crystal; system; theory; remark; result
clean (100) surface of TiN; "reaction [C6H12S]H* + RuO4 → [C6H12S]ORuO2(OH)* at a full inhibitor layer of hexanethiol (bound by HexSH → C6H13S* + ½ H2; 5.6 per nm²), 1.78 nm² of surface per supercell"; rev-vdW-DF2//r2SCAN+rVV10; not checked against measurements; reaction energy (from the separated reactants to the adsorbed products) -1.03 eV
OH-terminated amorphous HfO2 (6.7 OH nm⁻²); "reaction [C7H8N]* + HfCl4 → Cl* + [C7H8N]HfCl3 at a full inhibitor layer of p-toluidine (bound by toluidine + OH* → C7H8N* + H2O; 4.2 per nm²), 1.19 nm² supercell, gas pressure 10 Pa"; transition-state theory on optB88-vdW//r2SCAN+rVV10; "not checked against measurements; an unconfirmed saddle; one patch of a glass that a learned potential made; with estimated vibrations"; "Arrhenius activation energy of the reaction from the adsorbed state (250 °C) 1.20 eV; log10 of the rate constant of the reaction from the adsorbed state in s⁻¹ (250 °C) -0.5; log10 of the reverse rate constant in s⁻¹ (250 °C) 3.8; log10 of the reaction probability per collision (250 °C) -12.9"
amorphous SiO2 with 4.1 OH per nm²; "tricarbonyl(trimethylenemethane)ruthenium adsorbed on a full inhibitor layer of (dimethylamino)dimethyl(3,3,3-trifluoropropyl)silane (bound by SiMe2(C2H4CF3)(NMe2) + H* → SiC5H10F3* + C2H7N; 2.1 per nm²), 1.45 nm² cell"; transition-state theory on HSE06-D3(BJ)//r2SCAN+rVV10; "not checked against measurements; one patch of a glass that a learned potential made; the slab has a lower form; with estimated vibrations"; log10 of the rate constant of molecular desorption in s⁻¹ (150 °C) 12.1
bare W(110); "MoF6 adsorbed on a full inhibitor layer of aniline (bound by aniline → C6H6N* + ½ H2; 2.7 per nm²), less one molecule per cell,, 1.48 nm² cell"; transition-state theory on rev-vdW-DF2//r2SCAN+rVV10; "not checked against measurements; with estimated vibrations"; "Arrhenius activation energy of molecular desorption (400 °C) 3.91 eV; log10 of the rate constant of molecular desorption in s⁻¹ (250 °C) -21.1; log10 of the rate constant of molecular desorption in s⁻¹ (400 °C) -12.7; log10 of the rate constant of molecular desorption in s⁻¹ (550 °C) -7.4"
clean c-TaN(100), distorted; reaction HfCp(OMe)3 → Hf(C5H5)(OMe)2* + OMe* (HfCp(OMe)3 = (cyclopentadienyl)trimethoxohafnium), 1.54 nm² supercell, gas pressure 10 Pa; transition-state theory on rev-vdW-DF2//r2SCAN+rVV10; "this method missed its lab check on sticking probabilities; a structure isn't fully relaxed; its electronic state is in doubt; the ideal slab's distortion is peculiar to this cell; with estimated vibrations"; log10 of the rate constant of the reaction from the adsorbed state in s⁻¹ (250 °C) -3.8
bare Cu(100); "reaction C4H9S* → C4H9* + S* at a full inhibitor layer of butanethiol (bound by BuSH → C4H9S* + ½ H2; 5.9 per nm²), 1.01 nm² cell"; transition-state theory on r2SCAN+rVV10; "this method missed its lab check on layers' densities and losses; the products may lie far above their lowest places; with estimated vibrations"; log10 of the reverse rate constant in s⁻¹ (250 °C) 8.3
bare WC(0001), W termination; tetrakis(ethylmethylamido)hafnium adsorbed, 0.88 nm² supercell, gas pressure 10 Pa; transition-state theory on optB88-vdW//r2SCAN+rVV10; "not checked against measurements; a lower, reacted state exists; crowded by its periodic images"; log10 of the equilibrium fractional coverage by the intact molecule, ignoring reactions (250 °C) 0.0
disordered RuO2 adlayer on Ru(0001) with surface OH coverage of 3.8 per nm² (model of native RuOx on Ru); "tetrakis(dimethylamido)hafnium adsorbed on a full inhibitor layer of pyridine (bound by pyridine → pyridine*; 1.9 per nm²), less one molecule per cell,, 1.57 nm² of surface per supercell"; r2SCAN+rVV10; one patch of a glass that a learned potential made; "shortest distance from the molecule's N to the surface's H 1.80 Å; shortest distance from the molecule's Hf to the surface's O 2.12 Å; height of the precursor's Hf above the undisturbed layer's top heavy atom -2.0 Å; net Bader charge of the adsorbed molecule 0.56 e"
hydroxylated monoclinic ZrO2(-111), with 4.5 bridging OH per nm², carrying the product of O-H* + Ru(dmpd)2 → O-Ru(dmpd)* + Hdmpd; reaction Ru(dmpd)* + H2 → RuH(dmpd)* + H* (with that H on an atom that held the fragment), 1.33 nm² supercell, gas pressure 10 Pa; transition-state theory on HSE06-D3(BJ)//r2SCAN+rVV10; "not checked against measurements; includes a rearrangement of the surface; the precursor's own reaction is doubtful; the product can fall back, so it assumes a further step that takes 1 s"; "log10 of the net rate per site in s⁻¹, ignoring competing reactions (150 °C) -4.9; log10 of the net rate per site in s⁻¹, ignoring competing reactions (250 °C) -6.0; log10 of the net rate per site in s⁻¹, ignoring competing reactions (350 °C) -6.7; log10 of the net rate per site in s⁻¹, ignoring competing reactions (450 °C) -7.3"
bare Mo(110) surface; "MoO2Cl2 adsorbed on a full inhibitor layer of iodoethane (bound by EtI → C2H5* + I*; 2.6 per nm²), less one molecule per cell,, 1.54 nm² supercell, gas pressure 10 Pa"; transition-state theory on optB88-vdW//r2SCAN+rVV10; "not checked against measurements; its electronic state is in doubt; with estimated vibrations"; log10 of the equilibrium fractional coverage by the intact molecule, ignoring reactions (400 °C) 0.0
bare Co(0001); "reaction C2H5O* → C2H5* + O* at a full inhibitor layer of ethanol (bound by EtOH → C2H5O* + ½ H2; 5.4 per nm²), 1.47 nm² cell"; transition-state theory on rev-vdW-DF2//r2SCAN+rVV10; "r2SCAN+rVV10 missed its lab check on layers' densities and losses; the loss may only thin the layer; the product can fall back, so it assumes a further step that takes 1 s; the products may lie far above their lowest places; with estimated vibrations"; "log10 of the net rate per site in s⁻¹, ignoring competing reactions (150 °C) -3.0; log10 of the net rate per site in s⁻¹, ignoring competing reactions (250 °C) -2.5; log10 of the net rate per site in s⁻¹, ignoring competing reactions (350 °C) -2.1; log10 of the net rate per site in s⁻¹, ignoring competing reactions (450 °C) -1.9"
bare Ru(0001) surface; "reaction [C4H7O]* + HfCp2Me2 → Me* + [C4H7O]Hf(C5H5)2Me* (HfCp2Me2 = bis(cyclopentadienyl)dimethylhafnium) at a full inhibitor layer of butanal (bound by butanal → C4H7O* + ½ H2; 3.8 per nm²), less one molecule per cell,, 1.57 nm² of surface per supercell"; rev-vdW-DF2//r2SCAN+rVV10; "not checked against measurements; from a constrained structure, not a true saddle"; "transition-state energy (relative to the separated reactants) -0.52 eV; activation barrier (from the adsorbed state) 0.26 eV"
amorphous TiO2 with 4.1 OH per nm², carrying the product of O-H* + Mo(PhEt)2 → O-Mo(PhEt)(PhEt·H)*; reaction Mo(PhEt)(PhEt·H)* + H2 → MoH(PhEt)(PhEt·H)* + H* (with that H on an atom that held the fragment), 1.46 nm² cell, gas at 10 Pa; transition-state theory on optB88-vdW//r2SCAN+rVV10; "not checked against measurements; a by-product's leaving isn't counted; a lower path may exist; a product has no bond to the surface, and might desorb; one patch of a glass that a learned potential made; other bonds change too; the precursor's own reaction is doubtful; the product can fall back, so it assumes a further step that takes 1 s; with estimated vibrations"; "log10 of the net rate per site in s⁻¹, ignoring competing reactions (150 °C) -12.6; log10 of the net rate per site in s⁻¹, ignoring competing reactions (250 °C) -12.2; log10 of the net rate per site in s⁻¹, ignoring competing reactions (350 °C) -11.9; log10 of the net rate per site in s⁻¹, ignoring competing reactions (450 °C) -11.7"
β-Si3N4(0001) with 6.0 OH and 6.0 NH per nm², carrying the product of O-H* + Mo(PhEt)2 → O-Mo(PhEt)(PhEt·H)*; H2 adsorbed, 1.50 nm² of surface per supercell; r2SCAN+rVV10; "not checked against measurements; the reference surface relaxed to a lower form; the slab has a lower form"; molecular adsorption energy (negative if bound) -0.07 eV
bare Si-Co-Si-terminated CoSi2(111) surface; "reaction [C4H9S]* + HfCl4 → Cl* + [C4H9S]HfCl3 at a full inhibitor layer of butanethiol (bound by BuSH → C4H9S* + H*; 3.6 per nm²), less one molecule per cell,, 1.10 nm² of surface per supercell"; r2SCAN+rVV10; not checked against measurements; "transition-state energy (relative to the separated reactants) -0.34 eV; activation barrier (from the adsorbed state) 0.31 eV; reaction energy (from the separated reactants to the adsorbed products) -0.45 eV; reaction energy (from the separated reactants to the separated products) 1.22 eV"
bare Pt(111) surface; "reaction Ru(tmm)(CO)3 → Ru(tmm)(CO)2* + CO* (Ru(tmm)(CO)3 = tricarbonyl(trimethylenemethane)ruthenium) at a full inhibitor layer of 3-hexyne (bound by hexyne → C6H9* + ½ H2; 3.0 per nm²), 1.67 nm² of surface per supercell"; optB88-vdW//r2SCAN+rVV10; "not checked against measurements; a higher saddle may lie on the way; a surface atom is drawn up, over an unknown barrier; an unconfirmed saddle; the inhibitors move aside, over an unknown barrier"; "transition-state energy (relative to the separated reactants) 1.92 eV; activation barrier (from the adsorbed state) 2.70 eV; shift of the transition-state energy by the inhibitor (inhibited less uninhibited surface, each at its best site) 4.95 eV"
amorphous Al2O3 with 7.2 OH per nm²; "reaction O-H* + MoO2(acac)2 → O-MoO2(acac)* + Hacac (MoO2(acac)2 = bis(acetylacetonato)dioxomolybdenum) at a full inhibitor layer of (dimethylamino)trimethylsilane (bound by SiMe3(NMe2) + H* → SiC3H9* + C2H7N; 2.7 per nm²), 1.11 nm² cell"; r2SCAN+rVV10; "not checked against measurements; one patch of a glass that a learned potential made; the slab has a lower form"; "reaction energy (from the separated reactants to the adsorbed products) -0.60 eV; reaction energy (from the separated reactants to the separated products) -0.11 eV"
bare Ta(110) surface; Mo(CO)6 adsorbed, 1.23 nm² of surface per supercell; RPBE//r2SCAN+rVV10; "not checked against measurements; a bond of the adsorbed molecule is much longer than in the gas"; molecular adsorption energy (negative if bound) -4.74 eV
clean (110) surface of NiAl; "HfCl4 adsorbed on a full inhibitor layer of butanethiol (bound by BuSH → C4H9S* + ½ H2; 6.5 per nm²), less one molecule per cell,, 0.92 nm² of surface per supercell"; r2SCAN+rVV10; "not checked against measurements; the reference layer relaxed to a lower form"; molecular adsorption energy (negative if bound) -0.38 eV
amorphous MoO3, OH coverage 4.1 nm⁻² (native MoOx model); "reaction Ru(EtCp)2 → C14H17Ru* + H* (by C-H scission; Ru(EtCp)2 = bis(ethylcyclopentadienyl)ruthenium) at a full inhibitor layer of aniline (bound by aniline + OH* → C6H6N* + H2O; 2.7 per nm²), less one molecule per cell,, 1.46 nm² of surface per supercell"; optB88-vdW//r2SCAN+rVV10; "not checked against measurements; from a constrained structure, not a true saddle; its electronic state is in doubt; one patch of a glass that a learned potential made"; "transition-state energy (relative to the separated reactants) 0.06 eV; activation barrier (from the adsorbed state) 1.31 eV; shift of the transition-state energy by the inhibitor (inhibited less uninhibited surface, each at its best site) 0.18 eV"
hydroxylated wurtzite ZnO(0001) (5.6 bridging OH/nm²); "reaction [C6H6N]* + Hf(NMe2)4 → NMe2* + [C6H6N]Hf(NMe2)3 (Hf(NMe2)4 = tetrakis(dimethylamido)hafnium) at a full inhibitor layer of aniline (bound by aniline + OH* → C6H6N* + H2O; 4.9 per nm²), less one molecule per cell,, 1.44 nm² of surface per supercell"; r2SCAN+rVV10; "not checked against measurements; a surface atom is drawn up, over an unknown barrier; in the adsorbed product the ligand only bridges to the surface; other bonds change too; the polar slab has an unscreened field"; reaction energy (from the separated reactants to the adsorbed products) 1.40 eV
bare C54-TiSi2(001) slab; "reaction Hf(NMe2)4 → C8H23HfN4* + H* (by C-H scission; Hf(NMe2)4 = tetrakis(dimethylamido)hafnium) at a full inhibitor layer of acetic acid (bound by AcOH → C2H3O2* + H*; 3.2 per nm²), less one molecule per cell,, 1.57 nm² of surface per supercell"; rev-vdW-DF2//r2SCAN+rVV10; "not checked against measurements; the slab has a lower form"; activation barrier (from the adsorbed state) 1.54 eV
amorphous Ta2O5 with adsorbed O-Ru(EtCp)* (OH density 4.7 per nm²) from the reaction of Ru(EtCp)(dmpd) with O-H* that releases dimethylpentadiene (Hdmpd); reaction Ru(EtCp)* + H2 → RuH(EtCp)* + H* (with that H on an atom that held the fragment), 1.27 nm² of surface per supercell; r2SCAN+rVV10; "not checked against measurements; one patch of a glass that a learned potential made; the precursor's own reaction is doubtful; the slab has a lower form"; "transition-state energy (relative to the separated reactants) 0.70 eV; reaction energy (from the separated reactants to the adsorbed products) 0.04 eV"
amorphous Si2N2O surface model with NH2, OH and NH groups at respective areal densities of 1.7, 3.4 and 3.4 nm⁻²; reaction O-H* + MoOCl4 → O-MoCl4(OH)*, 1.18 nm² of surface per supercell; rev-vdW-DF2//r2SCAN+rVV10; "r2SCAN+rVV10 missed its lab check on barriers; a lower path may exist; its edge-sharing tetrahedra may be unusually reactive; one patch of a glass that a learned potential made; the slab has a lower form"; "activation barrier (from the adsorbed state) 1.06 eV; transition-state energy (relative to the separated reactants) 0.09 eV"